{"formula": "As1 Sb1 Te3", "sg": "Pnma, #62", "case": "nanosheet, number of layers: 2", "xc": "TASK", "E_vac − E_VBM [eV]": 4.69}